V₆Ga₂C (space group I4/mmm) by r²SCAN → ω_p 2.15 eV, square root of the mean-square Fermi velocity 2.45 ×10⁵ m/s, figure of merit ρ_0λ 30.4 ×10⁻¹⁶ Ω m², lowest Drude plasma frequency 1.99 eV, largest principal plasma frequency 2.22 eV, figure of merit ρλ along the optimal transport axis 28.4 ×10⁻¹⁶ Ω m²
Ba₃SrTi₄O₁₂ (space group I4mm) by r2SCAN + SOC → spin splitting of the valence band 0.00 meV, CB spin splitting 0.00 meV
Ba₈Pd₃Pt (space group R-3m) by r2SCAN+rVV10 → unscreened free-carrier plasma energy ħω_p 2.39 eV, lowest plasmon excitation energy 6.43 eV, −ε_1/ε_2 at 633 nm 0.07, solar absorptance α_s (opaque) 53 %, VLT (10 nm film) 46 %, spectral extent of optical hyperbolicity 0.00 eV
Mg2AgAu3 (space group C2/m) by r²SCAN → distance between the nearest magnesium and gold atoms 2.74 Å, distance between the nearest silver and gold atoms 2.81 Å